Computed values

We ran r2SCAN+SOC on CaAlSiO5H (#19) and found that its spin splitting ΔEVB is 2 meV and its energy separation of the spin-split conduction bands is 0.00 meV.

When In4Co2Sc5 (#55) is calculated with r2SCAN, the main component Vzz of the EFG tensor at Co is 7.02 ×10²¹ V/m², the asymmetry parameter η of the Co EFG tensor is 0.42, the magnitude of the Co quadrupole coupling constant is 71.3 MHz and the highest ν_NQR(Co) is 15.0 MHz.